First-principles data

crystal, symmetry, system, theory, e²qQ/h (⁹¹Zr) [MHz], Voronoi atomic spin population ρ [electrons]
hafnium zirconate, "Pc, #7", "carbon substitutional on oxygen complexed with a magnesium substitutional on hafnium (CO–MgHf), polar orthorhombic phase, Hf and Zr in alternate (001) planes, charge -1, spin 1/2, on the O site with 2 Hf and 1 Zr at a mean 2.11 Å, about C1 symmetry, nucleus: Zr with 7 O at 2.02 to 2.28 Å and 1 C at 2.54 Å, 2.54 Å from the atom with the most spin", DD-PBE0 on HSE06 geometries, 22.9, 0.020